r²SCAN run on La3Ir2O in C2/c, monoclinic finished: volume = 23.8 Å³/atom
r²SCAN run on ScGaO3 in P6_3cm, hexagonal finished: volume = 10.9 Å³/atom
r²SCAN run on AgMg19Ge20N40 in P1 finished: volume = 11.8 Å³/atom
r²SCAN run on NiPd3 in P-3m1, (0001) surface finished: work function = 4.81 eV
r2SCAN+rVV10 run on LaY3Se4 in P63/mmc finished: shear modulus = 38 GPa, Young's modulus = 99 GPa
r²SCAN run on PdAu6Cd in I4/mmm, tetragonal, (001) surface finished: surface energy = 0.94 J/m2
r²SCAN run on SrO2 (strontium peroxide) in P3_121, trigonal finished: density = 4.64 g/cm³, energy above competing phases = 78 meV/atom, cohesive energy = 4.51 eV/atom; vs experiment: SrO2 (I4/mmm): density 4.78 g/cm³
r2SCAN+rVV10 run on GeTeO5 in P21/c finished: mean electron mass = 0.29 m_e